crystal, space group, system, functional, remark, log10 of the diffusivity in m²/s (100 °C), log10 of the diffusivity in m²/s (400 °C), log10 of the diffusivity in m²/s (800 °C), activation energy of diffusion (Arrhenius slope at 400 °C) [eV], log10 of the diffusion prefactor D0 in m²/s (400 °C)
TiSi2, Cmcm, "O migration by the interstitial mechanism, in the slowest direction, along [010]", RPBE + harmonic transition-state theory on rescaled r2SCAN geometries and vibrations, "not checked against measurements; most of the impurity would be trapped at vacancies, so a measured diffusivity would be lower; reaching this path from the most stable site may cost more", -18.3, -12.7, -10.2, 0.92, -5.9
CuAl2, I4/mcm, "N migration by the interstitial mechanism, in the fastest direction, along [001]", r2SCAN + harmonic transition-state theory, not checked against measurements, -29.7, -19.0, -14.0, 1.78, -5.7